At the r2SCAN+rVV10 level, a surface W atom (bonded to 10 W, and to S of the adsorbate; level with the adsorbate-free surface's top heavy atom; one of 2 alike) beside reacted HexSH (split into C6H13S (on W) and H (on W)) on bare W(110) (coverage 0.88 per nm²) (remark: other products may be lower) shows a lower end of the W–W bond-length range of 2.69 Å, a d_max(W–W) of 3.22 Å and a bond length between surface W and adsorbate S of 2.41 Å.